DFT results

- Mg2CuAs2O8 (space group P-1, #2): PBEsol (remark: without LO-TO splitting) ω_max(Γ) 866 cm^-1
- Nb4InC2Se (space group P-6m2): SevenNet-l3i5 (machine-learned potential) atomic volume 16 Å^3/atom
- CaNa2GeCl6 (space group R3, #146), 1 GPa: LDA calculated direct gap E_g,dir 3.935 eV
- HgCaSe2 (space group R-3m, #166): PBEsol (remark: doubtful: the cell is unstable against strain in DFT) c11 82.42 GPa, c12 56.13 GPa, c13 43.61 GPa, c33 79.64 GPa, c44 -5.57 GPa
- Pt2ZrSe6 (space group P-3m1, #164): r²SCAN+D3(BJ) atomic volume 23 Å^3/atom
- ZnCdI4 (space group P2221): r2SCAN CBM effective mass 0.39 m0
- Al2SbBi (space group I-42d, #122): PET-OMAD-S (machine-learned potential) bulk modulus K 46 GPa
- La3FeIn (space group P4mm): PBEsol D(E) averaged from about 0.2 eV below to about 0.2 eV above E_F 0.817 states/eV per atom
- CrMoV2 (space group Fm-3m, #225), +1.5% axial strain along [110] at fixed cross-section: MACE-MPA-0 (machine-learned potential) (remark: without LO-TO splitting) ω_max(Γ) 257 cm^-1
- CaHgIn2F10 (space group P-1): PBEsol CBM effective mass 0.56 m0
- Zn3CdMgTe5 (space group Imm2, #44): PBEsol CBM effective mass 0.09 m0
- ordered Sn0.25Si0.25Ge0.5 (space group P3m1, #156), (0001) plane strained biaxially by +2%: HLE17 (remark: doubtful: the k-mesh, or the interpolation on it, may be too coarse) D(E) averaged from about 0.2 eV below to about 0.2 eV above E_F 0.043 states/eV per atom
- MgHg5S5Se (space group Cm): r2SCAN ρ 6.738 g/cm^3, avg. NN distance r_NN 2.536 Å, a 18.22 Å, lattice parameter b 4.200 Å, length of lattice vector c 8.391 Å, β angle of the conventional unit cell 103.5 °
- RuMo2 (space group P-3m1, #164): WC D(E) averaged from about 0.2 eV below to about 0.2 eV above E_F 1.250 states/eV per atom
- RbSbO2 (space group C2/c, #15): MACE-MPA-0+D3(BJ) (machine-learned potential) E_f -1.7 eV per atom
- Nb2YLaO8 (space group I-4, #82): LAK (remark: doubtful) hole eff. mass (directional harmonic avg.) 2.009 m0
- bct indium: optB86b-vdW basal-plane resistivity scaling figure of merit (ρ_0λ) 7.402 10⁻¹⁶ Ω m², ρ × λ parallel to the c axis 7.475 10⁻¹⁶ Ω m²
- MoWC2 (space group P63/mmc): EV93 D(E) averaged from about 0.2 eV below to about 0.2 eV above E_F 0.276 states/eV per atom
- Al4CdMgO8 (space group F-43m, #216): r²SCAN+D3(BJ) E_f -3.0 eV per atom
- InAgAt4 (space group I-4, #82): HSE06 calculated direct gap E_g,dir 2.149 eV
- Ag2Ba2S3O (space group Fmmm, #69): MACE-MPA-0 (machine-learned potential) elastic Debye temperature θ_D 247.7 K
- Ir2Pt (space group P-3m1, #164): PET-OMAD-S (machine-learned potential) bulk modulus K 318 GPa
- Mg2CdZnO4 (space group P-4m2): PBEsol atomic volume 13 Å^3/atom
- CuAlSn2O6 (space group R3), at 4 GPa: r2SCAN a 5.230 Å, length of lattice vector c 13.48 Å, ρ 6.614 g/cm^3, avg. NN distance r_NN 1.958 Å, d_min(O–first shell) 1.894 Å, longest O bond length in the first coordination shell 2.130 Å